We ran OFR2 on monoclinic Mo<sub>2</sub>ZrO<sub>8</sub> (space group C2/m) (remark: doubtful: it relaxed to a cell whose proportions differ from the given one's by over 8%) and found that its optical absorption threshold at 10 per micron is 3.350 eV, its reflectance at 589 nm is 18.12 %, its index of refraction at 589 nm is 2.482, its optical extinction coefficient at a wavelength of 589 nm is 0.000, its index of refraction at 193 nm is 1.981 and its optical extinction coefficient at a wavelength of 193 nm is 1.241.